{"compound": "eta-AuSn4", "space_group": "Ccce, #68", "system": "(001) facet, thickness t = 10.0 Å", "method": "DFT (PBE)", "mean nearest-neighbour (NN) spacing [Å]": 2.827, "film thickness (nucleus to nucleus) [Å]": 8.927, "minimum distance between any two atoms [Å]": 2.769}